First-principles data

Q: What does PBEsol give for D019 YAl3 in P63/mmc (-3.6% biaxial strain in the (0001) plane, other dimensions held) (remark: doubtful)?
A: The strain energy is 29.49 meV per atom.

Q: What does MACE-MPA-0 (machine-learned potential) give for a sheet of ZrS2 (+4.8% uniaxial strain in its plane, at right angles to a shortest lattice vector)?
A: The strain energy is 17.89 meV per atom and the uniaxial stress (tension positive) is 2.934 N/m.

Task: estimate the PBE+D3 result for monoclinic NaLi3C2O6 in C2/m (at 4 GPa).
Answer: average electron effective mass 1.54 mₑ

Task: estimate the MACE-MPA-0+D3(BJ) (machine-learned potential) result for orthorhombic InGaAl2Sb4 in Pmm2.
Answer: lowest zone-center optical phonon frequency (negative if imaginary) 44.16 cm^-1

Task: estimate the r²SCAN result for hexagonal Zr4Al3C6 in P63/mmc (+3% uniaxial strain along [0001]).
Answer: density of electronic states g(E) within roughly 0.4 eV on either side of the Fermi level 0.091 states/eV per atom, strain energy 11.88 meV per atom and uniaxial normal stress (compression negative) 10.19 GPa

Task: estimate the PBEsol result for LiCuAl2 in Fm-3m.
Answer: volume 13 Å^3/atom

Q: What does PBE give for cubic Cs2S in Fm-3m?
A: The K_0 is 13 GPa.
Experimentally, Cs2S (Pnma) has a bulk modulus of 6.7 GPa.

Task: estimate the LDA result for trigonal Cu2ZnSnO4 in P-3m1 (at 8 GPa).
Answer: change in cell volume -6.022 %

Q: What does PBE give for 8H-SiC in P63mc?
A: The calculated direct band gap is 2.871 eV.
In the lab, SiC (cubic, F-43m) shows a smallest direct gap of 6.0 eV (300 K).

Task: estimate the PBEsol result for BaSrHfTiO6 in Pmmm (-1% biaxial strain in the (100) plane).
Answer: strain energy 3.247 meV per atom and mean biaxial stress (tension positive) -4.115 GPa

Q: What does PBEsol give for hexagonal Fe2GeSi in P-6m2 (+2% biaxial strain in the (0001) plane)?
A: The density of electronic states g(E) within roughly 0.4 eV on either side of the Fermi level is 0.850 states/eV per atom, the electron spin polarization in an energy window around E_F is -58.10 %, the largest local spin magnetic moment μ_spin is 1.136 μ_B, the strain energy is 13.34 meV per atom and the mean biaxial stress (tension positive) is 7.636 GPa.

Task: estimate the PBE result for trigonal B2AsSb in P3m1 (-0.8% biaxial strain in the (0001) plane).
Answer: calculated direct band gap 1.165 eV